Computed values

| Formula | Case | Method | Remark | Transition level (0/2-) below Ec [eV] | Transition level (0/2-) above Ev [eV] |
|---|---|---|---|---|---|
| interstitial O in amorphous InGaZnO4 | at a site where it rests at charge 0 as a peroxide ion, with O bonded to Zn at 1.95 Å, Zn at 2.06 Å, and O bonded to Ga at 1.90 Å, In at 2.32 Å | DD-PBE0 | a learned potential made the glass; not checked against measurements, and a related check on crystals missed; one site in one model | 1.13 | 2.30 |